First-principles data

With r²SCAN + T-matrix and Boltzmann transport, we obtain for Ga on Zn's site in ZnTe [F-43m] (charge +1, no free-carrier scattering, 1e20 defects/cm³) (remark: this method missed its lab check on dopants that give free carriers; the defect's scattering is probably a little low) an average rate of phonon scattering by defects at 0.5 THz from bond-stiffness changes alone of 0.018 ns⁻¹, an average rate of phonon scattering by defects at 1 THz from bond-stiffness changes alone of 0.37 ns⁻¹, an average rate of phonon scattering by defects at 1.5 THz from bond-stiffness changes alone of 5.0 ns⁻¹ and an average rate of phonon scattering by defects at 2 THz from bond-stiffness changes alone of 8.5 ns⁻¹.

Calculations on cerium incorporated on the zinc sublattice in rhombohedral zinc indium gallium oxide ZnInGaO4 [R3m] (ordered host, 1×10²⁰ defects per cm³ in charge state +2, excluding free-carrier scattering) with PBEsol (partly with r²SCAN force constants) + T-matrix and Boltzmann transport (remark: the same calculation in r2SCAN missed its lab check on dopants that give free carriers; the defect's scattering is probably a little low; the real, disordered material conducts heat much less well) yield an average rate of phonon scattering by defects at 0.5 THz from bond-stiffness changes alone of 0.25 ns⁻¹, an average rate of phonon scattering by defects at 1 THz from bond-stiffness changes alone of 4.8 ns⁻¹, an average rate of phonon scattering by defects at 1.5 THz from bond-stiffness changes alone of 46 ns⁻¹, an average rate of phonon scattering by defects at 2 THz from bond-stiffness changes alone of 120 ns⁻¹, an average rate of phonon scattering by defects at 3 THz from bond-stiffness changes alone of 76 ns⁻¹ and an average rate of phonon scattering by defects at 4 THz from bond-stiffness changes alone of 42 ns⁻¹.

Calculations on boron incorporated on the phosphorus sublattice in zinc-blende AlP (1×10^20 uncharged defects per cm³, each with 2 unpaired electrons) with HSE06 (partly with r²SCAN force constants) + T-matrix and Boltzmann transport (remark: the same calculation in r2SCAN missed its lab check; leaves out scattering by the defect's spin or reorientation; rough, as its electronic state depends on the k-points; rough, as an atom is too loosely held to be harmonic) yield an average rate of phonon scattering by defects at 1 THz from bond-stiffness changes alone of 4.1 ns⁻¹, an average rate of phonon scattering by defects at 1.5 THz from bond-stiffness changes alone of 160 ns⁻¹, an average rate of phonon scattering by defects at 2 THz from bond-stiffness changes alone of 150 ns⁻¹, an average rate of phonon scattering by defects at 3 THz from bond-stiffness changes alone of 110 ns⁻¹, an average rate of phonon scattering by defects at 4 THz from bond-stiffness changes alone of 64 ns⁻¹ and an average rate of phonon scattering by defects at 6 THz from bond-stiffness changes alone of 73 ns⁻¹.